Simulation summary

We ran r²SCAN on Al16La15O48 [No. 155] (remark: the magnetic order is undecided) and found that its net spin moment is 0.03 μB/atom.
We ran HSE06 on hexagonal magnesium boronitride and found that its net spin moment is 0.00 μB/atom.
When Bi2O12Te3 [No. 164] is calculated with r²SCAN, the net spin moment is 0.00 μB/atom.
We ran PBEsol on Ta11CrGe24 [C222] and found that its net spin moment is 0.00 μB/atom.